{"formula": "Hf2NbSb", "sg": "Ama2", "xc": "hybrid DFT (HSE06)", "remark": "doubtful: it includes the strain energy of another functional's geometry", "formation energy [eV per atom]": -0.31}
{"formula": "MoZrW2C4", "sg": "P2/m", "xc": "OFR2", "remark": "doubtful: it includes the strain energy of another functional's geometry", "formation energy [eV per atom]": -0.19}
{"formula": "RuCo4Ir3", "sg": "#47", "xc": "DFT-LDA", "remark": "doubtful: it includes the strain energy of another functional's geometry", "formation energy [eV per atom]": 0.04}
{"formula": "Na2BeSnP2", "sg": "#156", "xc": "DFT (PBEsol)", "formation energy [eV per atom]": -0.36}